PET-OMat-S+D3(BJ) (machine-learned potential) gives In3P2As (Pmm2) (+2% biaxial strain in the (001) plane) a strain-induced change in total energy of 4.964 meV per atom and a half-trace of the in-plane stress tensor (compression negative) of 1.480 GPa. DFT-PBE predicts that Ni6MoSi6 (nickel molybdenum silicide) (P6/mmm, No. 191) (+2.4% biaxial strain in the (0001) plane, other dimensions held) has a strain-induced change in total energy of 17.05 meV per atom and a half-trace of the in-plane stress tensor (compression negative) of 9.019 GPa. DFT (r2SCAN) gives Ag2PbO2 (C2/c) (-4.5% biaxial strain in the (001) plane, other dimensions held) a strain-induced change in total energy of 28.96 meV per atom and a half-trace of the in-plane stress tensor (compression negative) of -6.187 GPa. PET-OMat-S (machine-learned potential) gives YSc4GaN6 (yttrium scandium gallium nitride) (Cm, No. 8) (+1% biaxial strain in the (100) plane, other dimensions held) a strain-induced change in total energy of 3.167 meV per atom and a half-trace of the in-plane stress tensor (compression negative) of 4.203 GPa. PET-OMAD-S (machine-learned potential) gives In2GaN2As (P3m1, No. 156) (+2% uniaxial strain along [0001], other dimensions held) a strain-induced change in total energy of 3.640 meV per atom and a uniaxial stress (tension positive) of 3.221 GPa. GFN1-xTB (tight binding) gives Ga3P2As (Imm2) (-2.4% uniaxial strain along [001]) a strain-induced change in total energy of 2.712 meV per atom and a uniaxial stress (tension positive) of -1.535 GPa. SevenNet-0 (machine-learned potential) predicts that MoCo9 (P-6m2) (+1.6% biaxial strain in the (0001) plane) has a strain-induced change in total energy of 7.921 meV per atom and a half-trace of the in-plane stress tensor (compression negative) of 6.610 GPa. rigid-ion Morse (force field) gives ordered Zr0.5Ti0.5O2 (Cmmm, No. 65) (-2% biaxial strain in the (001) plane) a strain-induced change in total energy of 13.98 meV per atom and a half-trace of the in-plane stress tensor (compression negative) of -9.886 GPa. PET-MAD-S 1.6 (machine-learned potential) predicts that TiTaNb2N4 (titanium tantalum niobium nitride) (P3m1, No. 156) (-1.5% biaxial strain in the (0001) plane) has a strain-induced change in total energy of 10.10 meV per atom and a half-trace of the in-plane stress tensor (compression negative) of -10.78 GPa. DFT-PBEsol gives HfWO5 (hafnium tungsten oxide) (Pm, No. 6) (+3% biaxial strain in the (100) plane, other dimensions held) a strain-induced change in total energy of 24.88 meV per atom and a half-trace of the in-plane stress tensor (compression negative) of 9.776 GPa. DFT-PBEsol predicts that ordered Ge0.5Si0.5O2 (P-42_1m, No. 113) (+2.4% biaxial strain in the (001) plane, other dimensions held) has a strain-induced change in total energy of 14.24 meV per atom and a half-trace of the in-plane stress tensor (compression negative) of 10.72 GPa. DFT (LDA) predicts that Sc2Ge2Te5 (P-3m1, No. 164) (+1.2% biaxial strain in the (0001) plane) has a strain-induced change in total energy of 2.273 meV per atom and a half-trace of the in-plane stress tensor (compression negative) of 1.101 GPa.